## La2Ni4AlSi3 in P-4m2, (100) surface, no spin
r2SCAN results
surface formation energy: 1.5 J m-2

## antiperovskite Sr<sub>3</sub>GeO in Pnma, (120) surface plane
r2SCAN results
surface formation energy: 0.8 J m-2

## Sr<sub>2</sub>Rh<sub>2</sub>Zn in Immm
r2SCAN results
net magnetization: 0.0 μB/atom

## YAl<sub>7</sub>N<sub>8</sub> in Cm
r2SCAN, harmonic results
phonon cutoff frequency from r2SCAN: 878 cm-1
r2SCAN minimum phonon frequency ω<sub>min</sub> over cell-doubling modes (< 0 if imaginary): 103 cm-1
first phonon band gap edge ratio from r2SCAN (upper/lower, 1 when there is no gap): 1
volumetric heat capacity at 298 K in the harmonic approximation (r2SCAN): 2.338 MJ/(m³·K)

## Cu<sub>3</sub>In<sub>3</sub>SiSe<sub>8</sub> in P-4
HSE06 results
net magnetization: 0.0 μB/atom

## InSn<sub>4</sub>Bi in C2/m, (010) surface plane
r2SCAN results
remark: perhaps lowered by a distortion
surface formation energy: 0.3 J m-2

## Sc<sub>3</sub>AsTe<sub>2</sub> in R-3m, spin-orbit: if heavy
the bands' velocities (r2SCAN, with PBEsol's spin-orbit correction) results
plasma frequency (r2SCAN, with any SOC correction): 3.30 eV

## Y<sub>4</sub>AgIn<sub>3</sub> in P4/mmm
r2SCAN results
density: 6.47 g/cc
signed distance to the hull of all other phases (positive above): 22 meV atom⁻¹
cohesive energy E<sub>c</sub>: 3.87 eV/atom
D(E<sub>F</sub>): 0.58 per eV per atom